| formula | space group | system | method | remark | result |
|---|---|---|---|---|---|
| HfN | P63/mmc | -0.8% uniaxial strain along [0001] | r2SCAN | - | density of states within about 0.2 eV of the Fermi level 0.232 states/eV per atom; energy relative to the unstrained cell 1.409 meV/atom; uniaxial stress, positive in tension -4.615 GPa |
| trigonal MoZrN<sub>2</sub> | P-3m1 | +2% biaxial strain in the (11-20) plane | PBE | - | density of states within about 0.2 eV of the Fermi level 0.323 states/eV per atom; energy relative to the unstrained cell 15.82 meV/atom; mean in-plane stress, positive in tension 11.54 GPa |
| Ta2NbCrN4 | P3m1 | +2.4% biaxial strain in the (0001) plane | AM05 | doubtful | density of states within about 0.2 eV of the Fermi level 0.486 states/eV per atom; energy relative to the unstrained cell 13.53 meV/atom; mean in-plane stress, positive in tension 6.968 GPa |
| TiCoAl2 | P3m1 | - | BLYP | - | density of states within about 0.2 eV of the Fermi level 0.778 states/eV per atom; spin polarisation near the Fermi level -29.81 %; largest spin moment on one atom 0.546 μB |
| alpha-zirconium | - | - | PBEsol | - | density of states within about 0.2 eV of the Fermi level 1.014 states/eV per atom |
| Pt2GeSi | Pmc21 | +2% biaxial strain in the (001) plane | PBEsol | - | density of states within about 0.2 eV of the Fermi level 0.283 states/eV per atom |
| trigonal PbSiAs<sub>2</sub> | P3m1 | - | optB88-vdW | - | density of states within about 0.2 eV of the Fermi level 0.089 states/eV per atom |
| BiSbO2Se2 | Cmmm | - | r2SCAN | - | density of states within about 0.2 eV of the Fermi level 0.456 states/eV per atom |
| SnCdSeTe | R3m | - | LDA | - | density of states within about 0.2 eV of the Fermi level 0.187 states/eV per atom; mean Fermi velocity 5.176 10⁵ m/s |
| SnP | Fm-3m | on the lattice of SnAs | PBEsol | - | density of states within about 0.2 eV of the Fermi level 0.348 states/eV per atom; mean Fermi velocity 13.22 10⁵ m/s; shear modulus (Hill average) 35.55 GPa; Young's modulus (Hill average) 85.85 GPa; elastic constant C11 106.7 GPa; elastic constant C12 20.01 GPa |
| orthorhombic BAlNSb | Pmm2 | - | PBE | - | density of states within about 0.2 eV of the Fermi level 0.271 states/eV per atom; mean Fermi velocity 6.717 10⁵ m/s |
| PbVNSb | P3m1 | - | PBEsol | - | density of states within about 0.2 eV of the Fermi level 0.588 states/eV per atom; mean Fermi velocity 5.905 10⁵ m/s; spin polarisation near the Fermi level 24.61 %; largest spin moment on one atom 1.506 μB |